Simulation summary

Calculations on YPdCd4 intermetallic in F-43m with PET-MAD-S 1.6 (machine-learned potential) yield a heat of formation of -0.21 eV per atom.
Calculations on Te2P2S in R-3m with LDA yield a heat of formation of 0.02 eV per atom.
Calculations on Cr2RhAu5 intermetallic in I4/mmm with PET-OMat-S (machine-learned potential) yield a heat of formation of 0.06 eV per atom.
With LDA, we obtain for TaW3CN3 in P3m1 (remark: doubtful: it includes the strain energy of another functional's geometry) a heat of formation of -0.51 eV per atom.
With r²SCAN, we obtain for AlGaMgSSeTe2 in P1 a heat of formation of -0.88 eV per atom.
With r²SCAN, we obtain for GaIn4N5 in Imm2 a heat of formation of -0.17 eV per atom.
With GGA-PBEsol, we obtain for PtPdCu6 in P4/mmm a heat of formation of -0.11 eV per atom.
Calculations on Ag4AsBa2Sb3Sr2 in Cm with AM05 (remark: doubtful: it includes the strain energy of another functional's geometry) yield a heat of formation of -0.81 eV per atom.
With GGA-PBEsol, we obtain for Al2AsGaN2 in Cm a heat of formation of -0.68 eV per atom.
With r²SCAN, we obtain for V3Ag intermetallic in Pm-3n (remark: doubtful) a heat of formation of 0.28 eV per atom.
With r²SCAN, we obtain for As4HgIn4Se in R3m a heat of formation of -0.37 eV per atom.
With SCAN+rVV10, we obtain for Ca2HgO3 (calcium mercury oxide) in R-3m a heat of formation of -2.41 eV per atom.
With MS2, we obtain for NaRhS2 (sodium rhodium sulfide) in R-3m (remark: doubtful: it includes the strain energy of another functional's geometry) a heat of formation of -0.87 eV per atom.
Calculations on GeHfPZr in R3m with PBEsol+SOC (remark: doubtful: it includes the strain energy of another functional's geometry) yield a heat of formation of -0.98 eV per atom.
With AM05, we obtain for Cd2Pb2STe3 in P3m1 (remark: doubtful: it includes the strain energy of another functional's geometry) a heat of formation of -0.32 eV per atom.
As measured, Ag2CO3 (P21/m) has a formation enthalpy of -505.9 kJ/mol, or -0.8739 eV/atom (298 K). With r²SCAN, we obtain for silver carbonate (Ag2CO3) in P2_1/m a heat of formation of -0.87 eV per atom.